- ScTa2 (Fd-3m, no. 227): SCAN formation energy from the elements 0.18 eV per atom
- LiCuGa2S4 (I-42m): r2SCAN+D3(BJ)-ATM formation energy from the elements -1.00 eV per atom
- Pb2BO3Br (P321): DFT-LDA formation energy from the elements -1.85 eV per atom
- BaAg2Ga (R-3m, no. 166): DFT (PBEsol) formation energy from the elements -0.25 eV per atom
- Y3InO (Pm-3m, no. 221): r2SCAN meta-GGA formation energy from the elements -1.59 eV per atom
- Hf2VCN2 (Cm, no. 8): PET-OMat-S (machine-learned potential) formation energy from the elements -0.96 eV per atom
- Sr2GeO4 (strontium orthogermanate) (P2_1/m, no. 11): SevenNet-l3i5 (machine-learned potential) formation energy from the elements -2.46 eV per atom
- NbNiSi (I4/mmm, no. 139): MACE-MPA-0 (machine-learned potential) formation energy from the elements -0.69 eV per atom